{"formula": "HCOO on Ru(10-11)", "case": "A = 0.93 nm²", "xc": "rev-vdW-DF2", "mean formation energy per adsorbate (7.6 per nm², against H2O(g), CH4(g) and H2(g)) [eV]": 0.65, "mean formation energy per adsorbate (8.6 per nm², against H2O(g), CH4(g) and H2(g)) [eV]": 0.99, "mean formation energy per adsorbate (10.8 per nm², against H2O(g), CH4(g) and H2(g)) [eV]": 1.59}
{"formula": "Mo(110) with an adlayer of Si atoms", "case": "A = 1.12 nm²", "xc": "rev-vdW-DF2", "mean formation energy per adsorbate (0.9 per nm², against SiH4(g) and H2(g)) [eV]": -1.16, "mean formation energy per adsorbate (2.7 per nm², against SiH4(g) and H2(g)) [eV]": -1.22, "mean formation energy per adsorbate (5.3 per nm², against SiH4(g) and H2(g)) [eV]": -1.16, "mean formation energy per adsorbate (8.0 per nm², against SiH4(g) and H2(g)) [eV]": -1.07, "mean formation energy per adsorbate (10.7 per nm², against SiH4(g) and H2(g)) [eV]": -1.05, "mean formation energy per adsorbate (14.3 per nm², against SiH4(g) and H2(g)) [eV]": -0.95}